First-principles data

At the r²SCAN level, Mn replacing Co in orthorhombic TiTaRuCo (Pmmm, orthorhombic) (1 in 8) shows an a of 3.071 Å, a b of 4.343 Å, a lattice parameter c of 4.380 Å, an average distance from the impurity site to the 8 nearest atoms of 2.650 Å and a relative change in mean atomic volume of -0.178 %.